{"formula": "amorphous In-Ga-Zn oxide (In:Ga:Zn = 1:3:2)", "case": "O atom (of those within 4 Å) whose 1s level changes most at an O vacancy (charge +2)", "xc": "HSE06 ΔSCF on r2SCAN geometries", "remark": "not checked against measurements; a learned potential made the glass; without the cell's charged background, about 0.2 eV higher per unit of positive charge; some sites include a lasting rearrangement of the glass", "avg. ΔBE(O 1s) (3 sites bonded to 1 In + 2 Ga + 1 Zn, vs. mean O BE of the defect-free film) [eV]": 0.82}
{"formula": "scission of surface-bound Co(CO)3(NO) into surface-bound Co(CO)3 and NO on the Al/Co termination of CoAl(110)", "xc": "harmonic transition-state theory on rev-vdW-DF2", "remark": "this method missed its lab check on barriers; the program warned about an electronic state; no saddle was found on the path", "decadic logarithm of the forward rate coefficient in s⁻¹ at 200 °C": 11.9, "decadic logarithm of the forward rate coefficient in s⁻¹ at 300 °C": 12.2, "decadic logarithm of the forward rate coefficient in s⁻¹ at 400 °C": 12.4, "log10 of the reverse rate constant in s⁻¹ at 300 °C, per site at unit coverages": 4.6, "log10 γ at 300 °C, γ = reaction probability per gas-surface collision": 0.0}
{"formula": "reaction Ru(cyclo[C(C(CH3)2)CHCHC(CH3)CHCH])(chd)* → Ru(chd)* + cyclo[C(C(CH3)2)CHCHC(CH3)CHCH]* on Ru(0001)", "case": "chd: 1,3-cyclohexadiene", "xc": "RPBE//rev-vdW-DF2", "remark": "a bond is so stretched that an adsorbate may be little more than its pieces; the path may not begin at the reactant's pose; no saddle was found on the path", "maximum energy along the proposed reaction path, relative to the adsorbed reactant [eV]": 0.00}
{"formula": "R-stacked bilayer MoS2 sliding from the AbA BcB to the AbA CaC configuration", "case": "sites lettered from the bottom, anions in capitals", "xc": "HSE06-D3(BJ) on r2SCAN+rVV10 geometries", "remark": "not checked against measurements", "change in the electrostatic potential discontinuity, top-side minus bottom-side vacuum [mV]": 99.4, "2D ferroelectric polarization (half the magnitude of the out-of-plane dipole change per area on switching) [pC/m]": 0.440}
{"formula": "wurtzite GaN", "case": "W(i) center, net spin 0 μB at charge +4 and 1 μB at charge +3, in a metastable form at charge +3", "xc": "HISS + one-dimensional multiphonon theory with HSE06 coupling", "remark": "the carrier changes its orbital on the way; the repulsion is overstated; such values missed their lab check badly, and real capture can be far faster", "hole capture cross section by direct multiphonon emission at 300 K for the defect in charge state +3 [cm²]": 7.1e-24}
{"formula": "gas-phase dissociation BCl(NMe3) → BCl + NMe3", "xc": "PBE0-D3(BJ)//ωB97X-D3(BJ)", "remark": "not checked against measurements", "BDE at 0 K [eV]": 0.62}
{"formula": "non-crystalline Ga-Zn oxide of metal composition Ga:Zn = 2:1", "case": "O atom (bonded to 2 Ga and 1 Zn; 3.40 Å from the defect) at an O vacancy holding two H (charge 0; as two H on metals; the missing O was bonded to 3 Ga; nearest metals Ga at 1.9 Å, Ga at 2.0 Å, Ga at 2.4 Å, Ga at 3.3 Å and Ga at 3.4 Å)", "xc": "r2SCAN", "remark": "such values missed their lab check; a learned potential made the glass", "nuclear quadrupole coupling constant C_Q of ¹⁷O [MHz]": 6.40, "asymmetry ηQ of the quadrupole coupling tensor": 0.23}
{"formula": "a-TiO2 slab with 4.1 surface OH per nm²", "case": "reaction O-[C3H9Si]* + Ti(NMe2)4 → O-Ti(NMe2)3* + [C3H9Si]NMe2 (Ti(NMe2)4 = tetrakis(dimethylamido)titanium) at a full inhibitor layer of (dimethylamino)trimethylsilane (bound by SiMe3(NMe2) + H* → SiC3H9* + C2H7N; 3.4 per nm²), 1.46 nm² cell, gas at 10 Pa", "xc": "transition-state theory on r2SCAN+rVV10", "remark": "not checked against measurements; an unconfirmed saddle; one patch of a glass that a learned potential made; with estimated vibrations", "Arrhenius activation energy at 250 °C, relative to the adsorbed state [eV]": 2.24, "log10 A (s⁻¹), reaction from the adsorbed state, 250 °C": 7.6, "log10 of the surface reaction rate constant relative to the adsorbed state, k in s⁻¹, T = 250 °C": -14.0, "log10(k_−1/s⁻¹) for the reverse step at 250 °C": 0.8, "lg of the reactive collision probability at the surface at 250 °C": -27.8}
{"formula": "reaction Al(Me-amd)(CH3)2* → Al(CH3)2* + Me-amd* on Rh(111)", "case": "Me-amd: N,N'-dimethylacetamidinate", "xc": "optB88-vdW//rev-vdW-DF2", "remark": "the same calculation in rev-vdW-DF2 missed its lab check", "intrinsic activation energy of the surface step, from the adsorbed reactant [eV]": 0.34, "Ea,app (from the gas-phase reactant) [eV]": -2.14}
{"formula": "amorphous indium gallium zinc oxide with an atomic ratio of In:Ga:Zn = 5:1:6", "case": "In atom (neighbours O at 2.07, 2.08 and 2.10 Å; H at 1.71 Å; nearest metal In at 3.15 Å; 1.71 Å from the defect) at an O vacancy holding one H (charge +1; as H on metal; the missing O was bonded to 4 In; nearest metals In at 1.9 Å, In at 2.3 Å, In at 2.3 Å, In at 2.4 Å and In at 3.8 Å)", "xc": "r2SCAN ΔSCF", "remark": "not checked against measurements; a learned potential made the glass; without the cell's charged background, about 0.2 eV higher per unit of positive charge", "In 3d binding energy relative to the average for indium in the defect-free film [eV]": 0.33}
{"formula": "amorphous SiO2 after drying, with 1.4 free OH/nm² and exposed, strained Si centers", "case": "surface Si atom (bonded to 3 O, and to F of the adsorbate; 0.9 Å below the adsorbate-free surface's top heavy atom) beside reacted NF3 (split into FNO (with O from the slab, with no bond to the surface) and 2 × F (on Si)), coverage 0.69 per nm²", "xc": "r2SCAN ΔSCF on r2SCAN+rVV10 geometries", "remark": "its lab check passed, but had no case like this; one small patch, and a learned potential made the glass; the surface is metastable, as it has a lower form; other products may be lower", "Si 2p3/2 core ionization energy (relative to the vacuum level of the surface with no adsorbate, calibrated using one experimental peak) [eV]": 109.15, "Si 2p3/2 relative binding energy (substrate line set to zero) [eV]": 0.34, "ΔBE_initial(Si 2p3/2) vs. substrate peak [eV]": 0.03, "final-state (screening) contribution to the Si 2p3/2 binding energy shift from the substrate line [eV]": 0.31}
{"formula": "Si0.5Ge0.5(100)(2×1) with two H per dimer (one on each atom)", "case": "etch step (*Ge)(*GeH)(*Si)Si(OH) + H2O(g) + H2O(g) → (*GeH)(*Si)Si(OH)2 + *GeH + H2O(g) (H2O breaking the Si-Ge back bond, with a second H2O as the proton's relay), at the Si that starts bonded to O at 1.66, Si at 2.36, Ge at 2.40 and Ge at 2.47 Å, whose 2.40 Å bond breaks, 1.22 nm² cell", "xc": "r2SCAN+rVV10", "remark": "one random arrangement of the alloy", "lower bound on the wavenumber of the unstable (imaginary) mode at the TS [1/cm]": 773}
{"formula": "BHF2* → BHF* + F* on Ir(211)", "xc": "rev-vdW-DF2", "remark": "not checked against measurements", "ΔE_rxn (species adsorbed separately) [eV]": 0.09}
{"formula": "nitrogen transfer from adsorbed CH2C(C)N to the Si-terminated (10-11) surface of hexagonal MoSi2 to form adsorbed CH2CC", "xc": "optB88-vdW//rev-vdW-DF2", "remark": "the same calculation in rev-vdW-DF2 missed its lab check", "intrinsic activation energy of the surface step, from the adsorbed reactant [eV]": 1.44}
{"formula": "gaseous ZrCpCl3", "case": "name: trichloro(cyclopentadienyl)zirconium", "xc": "binary-encounter-Bethe (BEB) theory on Hartree-Fock orbitals with an ωB97M-V threshold", "remark": "not checked against measurements; Hartree-Fock's electronic state may differ from DFT's", "peak total electron-impact ionisation cross-section [Å²]": 22.6, "position of the maximum in the electron ionisation cross-section [eV]": 74}
{"formula": "anatase cell of 8 TiO2 units with 4 In and 4 Ta occupying Ti positions", "case": "lowest arrangement found, stress-free, space group P2/c, the ideal anatase cell's axes a ≤ b", "xc": "r2SCAN+rVV10", "remark": "not checked against measurements", "cell parameter a [Å]": 3.959, "lattice parameter b [Å]": 3.959, "lattice parameter c [Å]": 10.507, "V/Z [Å^3]": 41.16, "maximum deviation of the cell angles from 90° [°]": 0.6}